[DFT (PBEsol)] Ru₂VTa(110) slab (#123), 4.1 Å thick film: work function φ = 4.55 eV
[DFT (PBEsol)] Mo₅W(100) slab (#10), 8.2 Å thick film: work function φ = 4.13 eV
[DFT (PBEsol)] gamma titanium aluminide(110) slab, 11.9 Å thick film: work function φ = 4.14 eV
[optB86b-vdW] cupric oxide(101) slab (#131), 10.1 Å thick film: work function φ = 5.61 eV [measured: CuO (C2/c): work function 5.34 eV (photoemission)]
[vdW-DF] Fe2PtPd (Pmmm), (110) surface, 4.3 Å film: work function φ = 4.85 eV
[rVV10] Pt₃Ti, (111) slab, around 9 Å in thickness: work function φ = 5.44 eV
[RPBE] CuNi₃Pt₂, (001) slab, ~12 Å thick ({101} of the parent tetragonal lattice), outermost Ni replaced by Pd (remark: doubtful): work function φ = 5.15 eV
[DFT (r2SCAN)] ordered Ta₀.₂Nb₀.₈Ru(100) slab (#12), 6.6 Å thick film: work function φ = 4.15 eV
[DFT (PBE)] Cu2As (P4/nmm), (100) surface, 7.5 Å film: work function φ = 4.82 eV
[DFT (PBEsol)] InTaS₂(11-20) slab (#187), 10.0 Å thick film: work function φ = 4.19 eV
[DFT (PBEsol)] Ti2GeSi3 (C2), (100) surface, 4.2 Å film: work function φ = 4.30 eV
[DFT (PBE)] niobium monohydride(001) slab (#139), 9.8 Å thick film: work function φ = 3.76 eV